Fe$_{3}$RbO$_{5}$ [R32, no. 155] | DFT-r2SCAN | volume: 11.9 Å³ per atom
Al$_{2}$GeO$_{6}$H$_{2}$ [C2/c, no. 15] | DFT-r2SCAN | volume: 8.9 Å³ per atom
Li$_{7}$N$_{2}$Br [R$\bar{3}$m, no. 166] | r2SCAN+rVV10 | volume: 12.4 Å³ per atom
Pd$_{3}$Fe [I4/mmm, no. 139] | DFT-r2SCAN | volume: 14.4 Å³ per atom